DFT results

DFT-r2SCAN run on K2PtSe2 (potassium platinum selenide) [Immm, orthorhombic], applied [100]–[010] shear of +0.75% finished: energy relative to the unstrained cell = 0.096 meV/atom, shear stress = 0.152 GPa
MACE-MPA-0 (machine-learned potential) run on CoSi [Pnma], -2.4% biaxial strain in the (001) plane finished: energy relative to the unstrained cell = 13.19 meV/atom, mean in-plane stress, positive in tension = -7.892 GPa
DFT (LDA) run on ScGaZnO4 (scandium gallium zinc oxide) [R3m, rhombohedral], +1.5% biaxial strain parallel to (0001), zero out-of-plane strain finished: energy relative to the unstrained cell = 6.729 meV/atom, mean in-plane stress, positive in tension = 6.284 GPa
DFT (LDA) run on PbSi5 (lead silicide) [C2/m, monoclinic], (001)-plane biaxial strain: -1.2% finished: energy relative to the unstrained cell = 2.925 meV/atom, mean in-plane stress, positive in tension = -1.803 GPa
DFT-r2SCAN run on monoclinic copper germanium sulfide [Cc, monoclinic], +1.5% biaxial strain parallel to (010), zero out-of-plane strain finished: energy relative to the unstrained cell = 4.736 meV/atom, mean in-plane stress, positive in tension = 2.671 GPa
DFT-PBEsol run on B7NP6 [I-4m2, tetragonal], under uniaxial strain of -3.6% in the [001] direction, other dimensions fixed finished: energy relative to the unstrained cell = 16.60 meV/atom, uniaxial stress, positive in tension = -13.77 GPa
CHGNet 0.3.0 (machine-learned potential) run on CuSnF6 (copper tin fluoride) [P-1, triclinic], uniaxial strain ε = -4.5% along [010] finished: energy relative to the unstrained cell = 2.205 meV/atom, uniaxial stress, positive in tension = -1.133 GPa
DFT (LDA) run on Sn3S4Se2 [C2/m, monoclinic], under uniaxial strain of -4.5% in the [010] direction, other dimensions fixed finished: energy relative to the unstrained cell = 20.81 meV/atom, uniaxial stress, positive in tension = -6.913 GPa
DFT-r2SCAN run on ScAlN2 (scandium aluminum nitride) [R-3m, rhombohedral], (0001)-plane biaxial strain: +3% finished: energy relative to the unstrained cell = 29.90 meV/atom, mean in-plane stress, positive in tension = 15.66 GPa
PET-MAD-S 1.6 (machine-learned potential) run on θ-aluminum oxide [C2/m, monoclinic], +2% biaxial strain parallel to (001), zero out-of-plane strain finished: energy relative to the unstrained cell = 10.49 meV/atom, mean in-plane stress, positive in tension = 8.614 GPa
DFT-PBEsol run on Zn3Cd4S6Se [R3m, rhombohedral], (0001)-plane biaxial strain: -1% finished: energy relative to the unstrained cell = 1.546 meV/atom, mean in-plane stress, positive in tension = -1.100 GPa
PET-MAD-S 1.6 (machine-learned potential) run on hcp hafnium [P6_3/mmc, hexagonal], (10-10)-plane biaxial strain: -1% finished: energy relative to the unstrained cell = 2.386 meV/atom, mean in-plane stress, positive in tension = -1.664 GPa